{"compound": "indium(III) phosphide", "space_group": "F-43m", "system": "In-site Cu impurity at the Lomer edge dislocation with P core, Burgers vector 1/2⟨110⟩, line along ⟨110⟩, glide plane (001), core structure: 5/7 ring, one defect per 16.7 Å of line", "method": "DFT (r2SCAN)", "remark": "the crystal between the cell's cores is strongly sheared", "distance from Cu to its nearest atom (in the bulk, charge -2) [Å]": 2.31, "Löwdin charge of Cu (in the bulk, charge -2) [e]": 0.76}